Simulation summary

Q: What does r2SCAN on HSE06 geometries give for a defect pair of Al-site Ti and Al-site Si (Ti_Al–Si_Al) in wurtzite aluminum nitride in P6_3mc, no. 186 (charge -1, spin 3/2, about C1 symmetry, nucleus: N with 4 Al at 1.85 to 1.91 Å, 3.51 Å from the atom with the most spin) (remark: in a test radical the isotropic part was over 25% off the all-electron value)?
A: The isotropic ¹⁴N hyperfine coupling a is 15.5 MHz and the axial ¹⁴N hyperfine coupling b (A∥ = a + 2b) is 0.95 MHz.

Task: estimate the HSE06 result for a defect pair of Hf-site Lu and O-site F (Lu_Hf–F_O) in monoclinic hafnium oxide in P2_1/c, no. 14 (charge +1, spin 1/2, on the O site with 3 Hf at a mean 2.08 Å, about C1 symmetry, nucleus: Hf with 7 O at 2.06 to 2.18 Å, 2.13 Å from the atom with the most spin) (remark: the isotropic part lacks core polarization).
Answer: principal ¹⁷⁷Hf hyperfine value (smallest in size) -18.8 MHz, principal ¹⁷⁷Hf hyperfine value (middle in size) -20.9 MHz and principal ¹⁷⁷Hf hyperfine value (largest in size) -21.8 MHz

Task: estimate the r2SCAN+rVV10 result for GaN(10-10) with NH2 singly capping each uppermost Ga and H singly capping each uppermost N, 6.1 NH2 per nm² of which are substituted by F (0.99 nm² cell).
Answer: number of broken back bonds in the cell 0

Task: estimate the r2SCAN ΔSCF on r2SCAN+rVV10 geometries result for a C atom (in a molecule with no bond to the surface; bonded to H, 2 C and Ru; one of 4 alike) of intact adsorbed tricarbonyl(1,3-cyclohexadiene)ruthenium on amorphous SiO2 with 4.1 OH per nm² (coverage 0.69 per nm²) (remark: not checked against measurements; one small patch, and a learned potential made the glass; the surface is metastable, as it has a lower form).
Answer: core-level C 1s binding-energy shift (relative to C bonded to H, 2 C and Ru in gaseous Ru(chd)(CO)3, a mean over 4 such atoms) -0.73 eV, initial-state part of the C 1s shift (relative to C bonded to H, 2 C and Ru in gaseous Ru(chd)(CO)3, a mean over 4 such atoms) 0.05 eV and final-state (screening) part of the C 1s shift (relative to C bonded to H, 2 C and Ru in gaseous Ru(chd)(CO)3, a mean over 4 such atoms) -0.78 eV

Task: estimate the ωB97X-D3(BJ) result for gaseous Ir(acac)(NH2)2(cod) (acac: acetylacetonate, cod: 1,5-cyclooctadiene).
Answer: dipole moment 4.45 D

Task: estimate the RPBE-D3(0) on r2SCAN+rVV10 geometries result for one N2 molecule on unsupported graphene with a divacancy whose 4 dangling-bond sites are occupied by N in place of C (remark: r2SCAN+rVV10 missed its lab check on the few such cases measured).
Answer: adsorption energy (in its physisorption well, negative if bound) -0.143 eV

Task: estimate the optB88-vdW//rev-vdW-DF2 result for the reaction Zn(C2H5)2* → Zn(C2H5)* + C2H5* on Ir(111) precovered with 3.1 acac per nm² (1.61 nm² cell, acac: acetylacetonate) (remark: the same calculation in rev-vdW-DF2 missed its lab check on clean surfaces' barriers; the layer has a lower arrangement that the search missed; the layer rearranges into a higher form than its reference, and a lower one may exist; the search may have missed a lower arrangement of the layer; getting through the layer probably has a higher barrier).
Answer: energy of the transition state relative to the gas-phase reactant 0.00 eV

Q: What does HSE06 give for interstitial Mn in zinc-blende ZnSe in F-43m?
A: The distance from the Mn atom to its nearest neighbour, Se (charge +1) is 2.43 Å.

Task: estimate the r²SCAN result for Sc at a Σ3(110) twist GB in bcc Mo (most stable site, one solute atom per 0.84 nm²).
Answer: shortest Sc-Mo distance from the solute 2.78 Å, Bader charge of the Sc solute 1.37 e and Voronoi volume of the Sc solute 16.8 Å³

Task: estimate the binary-encounter-Bethe (BEB) theory on Hartree-Fock orbitals with an ωB97M-V threshold result for gaseous H3PO4 (name: phosphoric acid) (remark: this method missed its lab check).
Answer: peak total electron-impact ionization cross section 8.72 Å²

Q: What does G0W0@ωB97X-D3(BJ)//ωB97X-D3(BJ) give for gaseous RhCp(C2H4)2 (name: (cyclopentadienyl)bis(ethylene)rhodium) (remark: not checked against measurements)?
A: The binding energy of occupied level 1 (counted from the highest, with levels of like energy grouped) is 7.3 eV, the binding energy of occupied level 2 (counted from the highest, with levels of like energy grouped) is 8.0 eV, the binding energy of occupied level 3 (counted from the highest, with levels of like energy grouped) is 8.4 eV, the binding energy of occupied level 4 (counted from the highest, with levels of like energy grouped) is 9.0 eV, the binding energy of occupied level 5 (counted from the highest, with levels of like energy grouped) is 9.0 eV and the binding energy of occupied level 6 (counted from the highest, with levels of like energy grouped) is 10.1 eV.

Task: estimate the HISS result for Ga-site vanadium in β-gallium oxide in C2/m, no. 12 (on the Ga site with 6 O neighbours at a mean 2.00 Å, net spin 1 μB at charge +1 and 2 μB at charge 0) (remark: such barriers missed their lab check, and real ones can be far lower).
Answer: classical capture barrier from the configuration-coordinate curves (electron capture at charge +1) 0.65 eV and Marcus capture barrier (electron capture at charge +1) 0.68 eV